First-principles data

r²SCAN+rVV10 run on bare wurtzite ZnO(10-10), surface O atom (bonded to 2 Zn, and to Cl of the adsorbate; level with the adsorbate-free surface's top heavy atom) beside reacted ClF3 (split into ClF2 (on O and Zn) and F (on Zn)), coverage 0.75 per nm² (remark: other products may be lower) finished: shortest O-Zn bond distance = 2.10 angstrom, length of the longest oxygen–zinc bond = 2.13 angstrom, d(O–Cl_ads) = 1.56 angstrom